Computed values

compound; system; theory; remark; result
amorphous In-Zn oxide (In:Zn = 5:1); O atom (bonded to 4 In at 2.08 to 2.27 Å), defect-free, quenched sample 5; r2SCAN meta-GGA; "such values missed their lab check; a learned potential made the glass; the sign means little, as η is near 1"; "¹⁷O quadrupole coupling C_Q (eQV_zz/h) -2.64 MHz; quadrupole asymmetry parameter η 0.96"
non-crystalline Ga-Zn oxide of metal composition Ga:Zn = 2:1; "O atom (bonded to 3 Ga; 2.71 Å from the defect) at an O vacancy holding one H (charge +1; as H on metal; the missing O was bonded to 2 Ga and 1 Zn; nearest metals Zn at 1.9 Å, Ga at 2.0 Å, Ga at 2.5 Å, Ga at 3.1 Å and Ga at 3.2 Å)"; LAK on r2SCAN geometries; "such values missed their lab check; a learned potential made the glass"; ¹⁷O quadrupole coupling C_Q (eQV_zz/h) 5.26 MHz
non-crystalline In–Ga–Zn oxide with [In]:[Ga]:[Zn] = 3:1:1; "O atom (bonded to 4 In; to 3 In without the defect; 2.93 Å from the defect) at an O vacancy (charge +2; the missing O was bonded to 2 In and 2 Zn; nearest metals In at 2.0 Å, In at 2.2 Å, Zn at 2.6 Å, Zn at 2.9 Å and Zn at 3.1 Å)"; HSE06 on r2SCAN geometries; "such values missed their lab check; a learned potential made the glass; includes a lasting rearrangement of the glass"; ¹⁷O quadrupole coupling C_Q (eQV_zz/h) 3.92 MHz
non-crystalline In-Zn oxide of metal composition In:Zn = 2:1; "O atom (bonded to 3 In; 1.73 Å from the defect) at interstitial H (charge -1; as a hydroxyl; nearest metals Zn at 2.4 Å, In at 2.8 Å, In at 2.9 Å, In at 3.0 Å and In at 3.1 Å)"; HSE06 on r2SCAN geometries; "such values missed their lab check; a learned potential made the glass; metals trap two of the electrons, and in HSE06 such forms are almost never as stable as charge +1; the sign means little, as η is near 1"; ¹⁷O quadrupole coupling C_Q (eQV_zz/h) 2.23 MHz
amorphous In-Ga oxide (In:Ga = 1:2); O atom (bonded to 1 In and 2 Ga at 1.84 to 2.11 Å), defect-free, quenched sample 5; r2SCAN meta-GGA; "such values missed their lab check; a learned potential made the glass"; "¹⁷O quadrupole coupling C_Q (eQV_zz/h) 4.35 MHz; quadrupole asymmetry parameter η 0.37"
amorphous InGaZnO4; "O atom (bonded to 3 In and 1 Ga; 3.45 Å from the defect) at an O vacancy holding one H (charge -1; as H on metal; the missing O was bonded to 1 In, 2 Ga and 1 Zn; nearest metals Zn at 1.9 Å, Ga at 1.9 Å, In at 2.5 Å, Ga at 2.9 Å and Ga at 3.1 Å)"; r2SCAN meta-GGA; "such values missed their lab check; a learned potential made the glass; it may ionize in a larger cell; metals trap two of the electrons, and in HSE06 such forms are almost never as stable as charge +1; includes a lasting rearrangement of the glass; the sign means little, as η is near 1"; "¹⁷O quadrupole coupling C_Q (eQV_zz/h) 2.84 MHz; quadrupole asymmetry parameter η 0.95"
non-crystalline In–Ga–Zn oxide with [In]:[Ga]:[Zn] = 2:3:1; O atom (bonded to 3 Ga at 1.83 to 1.95 Å), melt-quench model no. 8, without defects; HSE06 on r2SCAN geometries; "such values missed their lab check; a learned potential made the glass"; ¹⁷O quadrupole coupling C_Q (eQV_zz/h) 5.61 MHz
non-crystalline In-Zn oxide of metal composition In:Zn = 1:1; "O atom (bonded to 2 In and 2 Zn; 3.25 Å from the defect) at interstitial H (charge -1; as a hydroxyl; nearest metals Zn at 2.4 Å, Zn at 2.5 Å, Zn at 2.8 Å, Zn at 2.8 Å and Zn at 2.8 Å)"; r2SCAN meta-GGA; "such values missed their lab check; a learned potential made the glass; it may ionize in a larger cell; metals trap two of the electrons, and in HSE06 such forms are almost never as stable as charge +1"; "¹⁷O quadrupole coupling C_Q (eQV_zz/h) 2.48 MHz; quadrupole asymmetry parameter η 0.89"